DFT results

At the ωB97M-V/SMD//B3LYP-D4 with no outer waters level, [Pd(OH)3(H2O)3]⁺ in aqueous solution (S = 0 state in an octahedral environment) shows a min. Pd–O(hydroxo) Wiberg bond order (WBO) of 0.62, a maximum Pd–OH Wiberg bond index of 0.63 and a Pd–OH₂ bond order (Wiberg) of 0.22.
At the ωB97M-V/SMD//B3LYP-D4 with no outer waters level, [Pd(OH)3(H2O)]- in aqueous media (singlet, square-planar structure) shows a min. Pd–O(hydroxo) Wiberg bond order (WBO) of 0.40, a maximum Pd–OH Wiberg bond index of 0.48 and a Pd–OH₂ bond order (Wiberg) of 0.21.